First-principles data

DFT-HSE06 gives tetragonal HfO6Sr2Zr (I4/m, no. 87) a calculated VBM–CBM gap of 5.44 eV.